DFT results

formula; symmetry; functional; result; experiment
Ir₂LaGe₂; I4/mmm; r2SCAN meta-GGA; "crystallographic density Dx 11.80 g/cm^3; formation energy ΔEcp relative to the most competing phases 11 meV/atom; DOS at EF 0.32 per eV per atom"; -
HgPdRa; P6₃/mmc; r2SCAN meta-GGA; magnetic moment 0.0 μ_B/atom; -
β-AlLuB₄; -; r2SCAN meta-GGA; "frequency of the highest optical mode at q = 0 neglecting LO–TO splitting 965 cm-1; frequency of the lowest-lying optical mode 115 cm-1; phonon ω_rms 546 cm-1"; -
LaCl₃; Pm-3m; r2SCAN+rVV10; enthalpy of formation -2.7 eV atom⁻¹; LaCl3 (P63/m): formation enthalpy -1100 kJ/mol (298 K)
Au₃Sr₄; I-43d; r2SCAN, from the optical spectrum; Drude plasma frequency 3.01 eV; -
LaGeSb; Cmcm; r2SCAN+rVV10; "crystallographic density Dx 6.83 g/cm^3; formation energy ΔEcp relative to the most competing phases 66 meV/atom; energy of cohesion 4.64 eV atom⁻¹; DOS at EF 0.29 per eV per atom"; -
PbSnS2; Pmc21; r2SCAN+rVV10; "hole effective mass in the heaviest direction 1.30 m_0; splitting between the top two valence bands at the VBM 0.52 eV; smallest splitting between the lowest and next conduction bands near the conduction band minimum 0.69 eV; minimum energy spacing between the highest and second-highest valence bands near the band edge 0.19 eV; absolute CBM offset between spin channels 0.00 eV; splitting between the spin-up and spin-down valence band maxima 0.00 eV"; -
PdSr₂; I4/mmm; r2SCAN meta-GGA; electrical resistivity at 300 K 20 uOhm cm; -
TaNaB₂O₆; Pmn2₁; r2SCAN meta-GGA; enthalpy of formation -2.7 eV atom⁻¹; -
SnNiY; P-62m; r2SCAN, for the best-conducting or the mean polarisation; first plasmon energy Ep (best-conducting or mean polarisation) 14.37 eV; -
SnMgN₂; Pna2₁; r2SCAN+rVV10; magnetic moment 0.0 μ_B/atom; -
Tl₂C₂O₄; P2₁/c; r2SCAN+rVV10; static dielectric constant ε0 13; -
TlCaP; P6₃/mmc; r2SCAN+rVV10; enthalpy of formation -0.6 eV atom⁻¹; -
BaAg2SnGe; I4mm; DFT-LDA; magnetic moment 0.0 μ_B/atom; -
Sc2CCl; P63/mmc; phonons alone in PBEsol, at 300 K; electron λ_mfp(300 K) 6.1 nm; -
Ge₃Sb₂Te₅I₂; P-3m1; r2SCAN+D4; volume 32 Å^3/atom; -